DFT-r2SCAN gives Au2BiP2 [Cmcm] a hyperbolic bandwidth of 0.00 eV, a C* (CIE L*C*h) of 6, a L* colour parameter of 78, an a* value of -2, a b* of 6 and a lowest plasma energy ħω_p over all polarisations of 4.57 eV. DFT-r2SCAN predicts that Mg5Ga3 [P-31m] has a hyperbolic bandwidth of 0.00 eV, a C* (CIE L*C*h) of 0.00, a L* colour parameter of 93, an a* value of 0.00, a b* of 0.00 and a lowest plasma energy ħω_p over all polarisations of 5.66 eV. DFT-r2SCAN predicts that Pt3Si [I4/mcm] has a hyperbolic bandwidth of 0.00 eV, a C* (CIE L*C*h) of 4, a L* colour parameter of 79, an a* value of -1, a b* of 4 and a lowest plasma energy ħω_p over all polarisations of 2.24 eV. DFT-r2SCAN gives Mg2Ag2Al [I4mm] a hyperbolic bandwidth of 0.00 eV, a C* (CIE L*C*h) of 2, a L* colour parameter of 89, an a* value of 1, a b* of -1 and a lowest plasma energy ħω_p over all polarisations of 6.27 eV. DFT-r2SCAN predicts that CaZrSe2 [R-3m] has a hyperbolic bandwidth of 0.75 eV, a C* (CIE L*C*h) of 26, a L* colour parameter of 71, an a* value of 0.00, a b* of 26 and a lowest plasma energy ħω_p over all polarisations of 2.51 eV. DFT-r2SCAN predicts that Mg3Pd [P63/mmc] has a hyperbolic bandwidth of 0.00 eV, a C* (CIE L*C*h) of 4, a L* colour parameter of 84, an a* value of 3, a b* of 3 and a lowest plasma energy ħω_p over all polarisations of 6.79 eV. DFT-r2SCAN gives LiRh2P2 [I4/mmm] a hyperbolic bandwidth of 0.00 eV, a C* (CIE L*C*h) of 11, a L* colour parameter of 77, an a* value of -10, a b* of 3 and a lowest plasma energy ħω_p over all polarisations of 3.80 eV. DFT-r2SCAN gives PtZn4Tl6S4 [P3m1] a hyperbolic bandwidth of 0.00 eV, a C* (CIE L*C*h) of 6, a L* colour parameter of 75, an a* value of 6, a b* of 3 and a lowest plasma energy ħω_p over all polarisations of 0.11 eV. DFT-r2SCAN predicts that BaCo2P2 [I4/mmm] has a hyperbolic bandwidth of 0.00 eV, a C* (CIE L*C*h) of 4, a L* colour parameter of 68, an a* value of 2, a b* of 4 and a lowest plasma energy ħω_p over all polarisations of 2.58 eV. DFT-r2SCAN gives CuZrS2 [P3m1] a hyperbolic bandwidth of 0.09 eV, a C* (CIE L*C*h) of 8, a L* colour parameter of 62, an a* value of 0.00, a b* of 8 and a lowest plasma energy ħω_p over all polarisations of 2.61 eV. DFT-r2SCAN predicts that PuB6 [Pm-3m] has a hyperbolic bandwidth of 0.00 eV, a C* (CIE L*C*h) of 5, a L* colour parameter of 63, an a* value of 4, a b* of 3 and a lowest plasma energy ħω_p over all polarisations of 0.93 eV. DFT-r2SCAN gives Nb6PtCu [Pm-3] a hyperbolic bandwidth of 0.00 eV, a C* (CIE L*C*h) of 3, a L* colour parameter of 84, an a* value of 2, a b* of -3 and a lowest plasma energy ħω_p over all polarisations of 3.50 eV.